Simulation summary

We ran HSE06 on NaZnCdInS4 in Cm (remark: doubtful: it includes the strain energy of another functional's geometry) and found that its E_mix (ref. NaCd2InS4 and NaZn2InS4, both Cm) is 2.014 meV atom⁻¹.